First-principles data

According to vdW-DF3-opt2, ScHO in R-3m has a volume of 10.0 Å³/atom. At the r2SCAN level, HgGa4As4S in Cm shows a volume of 23.3 Å³/atom. According to r2SCAN, Ru$_2$SnU$_2$ in P4/mbm has a volume of 20.2 Å³/atom. At the r2SCAN level, Au$_5$Ba$_8$ in C2/m shows a volume of 41.1 Å³/atom.